DFT results

crystal, symmetry, system, functional, remark, result
an O vacancy with added 2 F near the interface of amorphous SiO2 on amorphous InGaZnO4, -, 5.6 Å into the amorphous SiO2 from interface 1, HISS, one site in one model; a lower state of another sort isn't counted; not checked against measurements, binding energy (positive if bound) relative to 2 free F atoms (Fermi level at mid-gap of amorphous InGaZnO4) 5.77 eV; binding energy (positive if bound) relative to 2 free F atoms (Fermi level at the CBM of amorphous InGaZnO4) 9.11 eV
gas-phase reaction WO2(CH3O)Cl + CH3OH → WO2(CH3O)2 + HCl, -, -, transition-state theory with Eckart tunneling on ωB97M-V//ωB97X-D3(BJ), this method missed its lab check on rates, "log10 of the rate constant in cm³ molecule⁻¹ s⁻¹ (100 °C, high-pressure limit) -17.9; log10 of the rate constant in cm³ molecule⁻¹ s⁻¹ (200 °C, high-pressure limit) -17.3; log10 of the rate constant in cm³ molecule⁻¹ s⁻¹ (300 °C, high-pressure limit) -16.8; log10 of the rate constant in cm³ molecule⁻¹ s⁻¹ (400 °C, high-pressure limit) -16.5"
Ga grain-boundary diffusion in the Σ = 11 (113)[1-10] symmetric tilt GB of FCC Rh, -, -, RPBE, the same calculation in r2SCAN missed its lab check, "activation energy including any defect formation (along [1-10]) 2.15 eV; activation energy including any defect formation (along [33-2]) 2.86 eV; activation energy in the easiest direction minus the bulk's -0.98 eV; activation energy in the easiest direction minus the bulk's, plus the segregation energy -1.14 eV"
interstitial H in amorphous In2O3 (in cells of 150 atoms), -, "number of atoms: 150, sample index: 4, Fermi level: CBM, reference: ½H2", HSE, "a learned potential made the glass; the activation energy is too high, to judge by measurements on In-Ga-Zn oxides", lowest formation energy plus long-range migration barrier (charge +1) -0.41 eV
reaction AlH3(N(CH3)3)* → AlH2(N(CH3)3)* + H* on Al-terminated RuAl(100) precovered with 13.0 F per nm², -, simulation cell of 1.07 nm² in the surface plane, optB88-vdW//rev-vdW-DF2, "the same calculation in rev-vdW-DF2 missed its lab check on clean surfaces' barriers; the layer rearranges into a higher form than its reference, and a lower one may exist; an adsorbed state may be short-lived; the surface itself rearranges; no saddle, as the path falls straight to the products; the top lies below the separated reactants or products", energy of the proposed path's top above the adsorbed reactant -0.07 eV
amorphous gallium-zinc oxide (1:1 Ga:Zn), -, "O atom (bonded to 1 Ga and 2 Zn; 2.74 Å from the defect) at an O vacancy holding one H (charge +1; as H on metal; the missing O was bonded to 2 Ga and 1 Zn; nearest metals Ga at 1.5 Å, Ga at 2.1 Å, Zn at 2.3 Å, Ga at 3.3 Å and Ga at 3.4 Å)", r²SCAN, "not checked against measurements; a learned potential made the glass; without the cell's charged background, about 0.2 eV higher per unit of positive charge; with the core hole its sign may differ", initial-state O 1s binding-energy shift (relative to its element's mean in the defect-free film) -0.33 eV; initial-state O 1s binding-energy shift (relative to the same atom without the defect) 0.03 eV
amorphous indium-gallium oxide (1:2 In:Ga), -, "In atom (bonded to 5 O and 1 H; to 6 O without the defect; 2.00 Å from the defect) at an O vacancy with one H 2.7 Å away (charge -1; as H on metal; the missing O was bonded to 1 In and 2 Ga; the metals nearest to the vacant site are Ga at 0.8 Å, In at 2.3 Å, Ga at 2.8 Å, Ga at 3.2 Å and Ga at 3.5 Å)", r²SCAN, "not checked against measurements; a learned potential made the glass; metals trap two of the electrons, and in HSE06 such forms are almost never as stable as charge +1; without the cell's charged background, about 0.2 eV higher per unit of positive charge; with the core hole its sign may differ", initial-state In 1s binding-energy shift (relative to its element's mean in the defect-free film) -0.07 eV; initial-state In 1s binding-energy shift (relative to the same atom without the defect) -0.08 eV
clean Si(001)-2×1, -, "band of the C-Si stretch of SiH3 bonded to C (mixed with the skeletal bend at C bonded to four Si; one mode per cell) at the reacting site after the step SiH4(g) → SiH3* + H* (at the two atoms of one dimer (bare Si and bare C)), 2.4 nm² cell", r2SCAN+rVV10, "the structure has an imaginary mode, so may not be a minimum; the product may have lower forms", mean length of the stretching bonds 1.900 Å; Cartesian force constant between the bond's two atoms (along the bond) 11.5 eV/Å²; share of the named motion in the band 38 %
the reaction Ru(acac)2(CO)2* → Ru(CH3C(O)CHC(CH2)O)(acac)(CO)2* + H* on Ru(0001) precovered with 5.7 NH per nm², -, "1.59 nm² cell, acac: acetylacetonate", r2SCAN+rVV10//rev-vdW-DF2, the same calculation in rev-vdW-DF2 missed its lab check on clean surfaces' barriers, "activation barrier from the adsorbed reactant 0.10 eV; energy of the transition state less that on the clean surface, both relative to the gas 0.79 eV"
N3≡Ga• dangling bond near the HfO2/GaN(0001) interface, -, "0.7 Å into the GaN from interface 1, the Ga face, (0001), of GaN against HfO2, total charge 0, reaction: Ga-H → bare Ga + H on a nearby anion", HSE06 + transition-state theory with a kT/h prefactor, one path at one site in one model; not checked against measurements, log10 of the zero-point-corrected forward rate per second (at 125 °C) -14.0; log10 of the zero-point-corrected forward rate per second (at 400 °C) -2.8
Ga dangling bond backed by two As atoms and one O atom near the Al2O3 interface with the cation-terminated (001) face of In0.5Ga0.5As, -, "0.5 Å into the In0.5Ga0.5As from interface 1, the upper cation-terminated (001) face of In0.5Ga0.5As against Al2O3, total charge 0, reaction: Ga-H + H2O → Ga-OH + H2", HISS, one path at one site in one model; not checked against measurements, forward barrier 1.22 eV
aqueous etch step in which H3PO4 breaks the Si-O bond of the Hf-silicate cluster Si(OH)3-OHf(OH)3, -, "3 additional explicit H₂O, etchant at 1 mol L⁻¹, associative reaction path", LC-ωPBE-D3(BJ)/SMD//B3LYP-D4, "this method missed its lab check; the metal has fewer neighbors than in many solids, so may react far more easily than its film; the metal may hold too few waters; forms with a further bridge, which can be much lower, were left out", "Gibbs energy barrier at 25 °C (largest rise from the reactants or any minimum reached first) 75.3 kJ/mol; log10 of the Eyring rate per bond in s⁻¹ (25 °C, 1 mol/L of etchant) -0.4"
orthorhombic Sb2Se3, No. 62, "interstitial Cr (Cr_i), using elemental reference phases for the atomic chemical potentials", r2SCAN+rVV10 with HSE06 band edges, a lower state may be missing; not checked against measurements, formation energy with Fermi level in mid gap -0.24 eV; most stable charge with Fermi level in mid gap 3 e
amorphous indium-zinc oxide (2:1 In:Zn), -, "24 Zn atoms, non-defective cell, melt-quench realization 7", r2SCAN with semicore states, such values missed their lab check; a learned potential made the glass, mean size of the quadrupole coupling C_Q of ⁶⁷Zn (over all) 20.5 MHz; mean size of the quadrupole coupling C_Q of ⁶⁷Zn (over the 15 bonded to 4 O) 22.6 MHz; mean size of the quadrupole coupling C_Q of ⁶⁷Zn (over the 9 bonded to 5 O) 16.9 MHz
ligand redistribution Sc(C2H5)Br2(g) + Zn(C2H5)2(g) → Sc(C2H5)2Br(g) + Zn(C2H5)Br(g), -, -, r2SCAN-D4//ωB97X-D3(BJ), not checked against measurements, reaction enthalpy at 298 K 48.5 kJ/mol
ferroelectric LiTaO3, No. 161, substitutional Rh impurity at the Ta site (Rh_Ta), DD-RSH-CAM, less sure for a partly filled d or f shell; a charge may not be stable; the carriers may be the host's own, transition level above valence band (+3/+2) 1.78 eV; transition level below conduction band (+3/+2) 4.76 eV; transition level above valence band (+2/+1) 1.80 eV; transition level below conduction band (+2/+1) 4.74 eV
antipolar Pbca phase of ZrO2 with Gd substituted on 12.5% of the cation sites and 3.12% of the O sites vacant for charge compensation, -, "0% biaxial strain relative to the polar phase's (001) plane, lowest-energy orientation for this phase, one Zr28Gd4O62 SQS cell", GGA-PBEsol, not checked against measurements; 4f levels left out, calculated band gap (counting any defect levels) 3.63 eV
fluorinated wurtzite ZnO(10-10) with 11.9 F per nm², -, "surface Zn atom (bonded to 3 O and 2 F; 1.4 Å below the adsorbate-free surface's top heavy atom) beside intact adsorbed iPrOH, at a coverage of 0.75/nm²", PBEsol ΔSCF on r2SCAN+rVV10 geometries, "its lab check passed, but had no case like this; the surface is metastable, as it has a lower form; a bond of the surface opens", core-level Zn 2p3/2 binding-energy shift (relative to the substrate's own line) 0.12 eV
ZrN, No. 225, "uniaxial deformation normal to the (110) planes, Poisson effect suppressed", GGA-PBEsol, -, true tensile stress (at 1.2% tensile strain) 5.42 GPa; true tensile stress (at 3% tensile strain) 12.8 GPa; true tensile stress (at 6% tensile strain) 23.3 GPa; true tensile stress (at 9% tensile strain) 31.6 GPa; true tensile stress (at 12% tensile strain) 38.1 GPa; true tensile stress (at 15% tensile strain) 42.9 GPa
amorphous In-Ga-Zn-O (In:Ga:Zn = 1:2:1), -, "Zn atom (bonded to 4 O; 2.97 Å from the defect) at an O vacancy holding one H (charge -1; as H on metal; the missing O was bonded to 1 In and 2 Ga; nearest metals Ga at 1.9 Å, Ga at 1.9 Å, Zn at 3.0 Å, Ga at 3.1 Å and Ga at 3.2 Å)", r²SCAN, "not checked against measurements; a learned potential made the glass; it may ionize in a larger cell; metals trap two of the electrons, and in HSE06 such forms are almost never as stable as charge +1; includes a lasting rearrangement of the glass; without the cell's charged background, about 0.2 eV higher per unit of positive charge; with the core hole its sign may differ", initial-state Zn 1s binding-energy shift (relative to its element's mean in the defect-free film) 0.23 eV; initial-state Zn 1s binding-energy shift (relative to the same atom without the defect) -0.10 eV
bixbyite La2O3, -, "substitutional B impurity at the O site (B_O), under the most favourable growth conditions for the dopant, Δμ_B = -0.77 eV and Δμ_O = -6.12 eV relative to the elemental phases", r2SCAN with HSE06 band edges, an unsure finite-size correction; not checked against measurements, formation energy with Fermi level at valence band top (charge +5) -13.95 eV
amorphous gallium-zinc oxide (5:1 Ga:Zn), -, "O atom (bonded to 2 Ga and 1 Zn; 3.39 Å from the defect) at an O vacancy holding two H (charge 0; as two H on metals; the missing O was bonded to 3 Ga; nearest metals Ga at 1.7 Å, Ga at 1.9 Å, Ga at 2.3 Å, Ga at 3.3 Å and Ga at 3.4 Å)", HSE06 on r2SCAN geometries, such values missed their lab check; a learned potential made the glass, quadrupole coupling C_Q of ¹⁷O 5.71 MHz
the reaction O2* → 2 O* on Ir(111) precovered with 3.1 acac per nm², -, "1.61 nm² cell, acac: acetylacetonate", r2SCAN+rVV10//rev-vdW-DF2, the same calculation in rev-vdW-DF2 missed its lab check on clean surfaces' barriers; the layer has a lower arrangement that the search missed; counts from the reactant's rearranged layer; the search may have missed a lower arrangement of the layer; the clean surface's cell may differ in width, "energy of the transition state less that on the clean surface, both relative to the gas -0.03 eV"
hydroxylated m-HfO2(-111) surface with 2.3 nm⁻² terminal and 2.3 nm⁻² bridging OH, -, "reaction O-H* + O-Mg(C5H5)* → (O)2Mg* + CpH (later ligand exchange; following O-H* + MgCp2 → O-Mg(C5H5)* + CpH; the grafted Mg is bonded to two O and one OH of the surface), periodic cell with a 1.31 nm² cross section", rev-vdW-DF2//r2SCAN+rVV10, not checked against measurements, "reaction energy (to the separated products) 2.18 eV; reaction energy (to the adsorbed products, before desorption) 1.03 eV; desorption energy of the gaseous product 1.15 eV"